| compound | space group | method | result | experimental value |
|---|---|---|---|---|
| KNi2O3 | R-3m | r2SCAN+rVV10 | formation energy -1.3 eV/atom | - |
| beta2-Na2ThF6 | - | r²SCAN | volume 13 Å³/atom | - |
| Rb2TlMgF6 | Fm-3m | r2SCAN+U | magnetic moment 0.0 μB/atom | - |
| Hg3S2I2 | R-3m | r²SCAN | volume 34 Å³/atom | - |
| BaH2 | Fm-3m | r²SCAN | density 3.64 g/cm³; energy above competing phases 41 meV/atom; cohesive energy 2.83 eV/atom | BaH2 (Pnma): density = 4.21 g/cm³ (298 K) |
| RbV2O5 | Cc | r2SCAN+U | magnetic moment 0.0 μB/atom | - |
| defect chalcopyrite ZnIn2Te4 | - | r2SCAN+rVV10 | density 5.72 g/cm³; energy above competing phases -25 meV/atom; cohesive energy 2.90 eV/atom | density = 5.83 g/cm³ (defect chalcopyrite) |
| LiInF4 | P3 | r²SCAN | calculated band gap 5.0 eV | - |
| Cs3Pd2Pb10 | Amm2 | r2SCAN+rVV10 | density 6.77 g/cm³; energy above competing phases 88 meV/atom; cohesive energy 3.01 eV/atom; states at Fermi level 0.35 per eV per atom | - |
| LuGa3 | P6_3/mmc | r²SCAN | magnetic moment 0.0 μB/atom | - |
| LiMg2HgF6 | R-3 | r²SCAN | magnetic moment 0.0 μB/atom | - |
| LiScSi2O6 clinopyroxene | C2/c | DD-r2SCANH | excess of the least direct gap over the band gap by DD-r2SCANH 0.13 eV | - |
| KHgCd | Imm2 | r²SCAN | formation energy -0.2 eV/atom | - |
| LiTaN2 | R-3m | r2SCAN+rVV10 | density 8.70 g/cm³; cohesive energy 6.16 eV/atom | - |
| CsKO2 | Imm2 | r²SCAN | volume 23 Å³/atom | - |
| PbZn2O4 | Fd-3m | r²SCAN | bulk modulus 156 GPa | - |